Calculated properties

ωB97X-D3(BJ) run on gaseous BI2, name: boron diiodide finished: distance between the central B atom and a coordinating I atom = 2.080 Å, bond angle ∠(I–B–I) = 127 deg
ωB97X-D3(BJ) run on an intermediate of the gas-phase ligand exchange MoO2I2 + BH3 → MoH(O)2I + BH2I, singlet, whose only reacting bonds are the old Mo-I and the new Mo-H, off the path finished: B–I distance (bond formed in the reaction) = 3.89 Å, Mayer bond order (MBO) of the B–I bond created during the reaction = 0.00
ωB97X-D3(BJ) run on transition state for gas-phase ligand exchange between SiH2I2 and BH3 to give SiH3I and BH2I, reaction path with spin multiplicity 1 finished: distance between the B and I atoms of the bond being made = 2.30 Å, Mayer bond order of the forming B-I bond = 0.77
PBE0-D3(BJ) run on gaseous BI finished: B-I bond distance, center to ligand = 2.133 Å, intrinsic atomic orbital charge on the central B = -0.15 e, Bader partial charge on the B centre = 0.30 e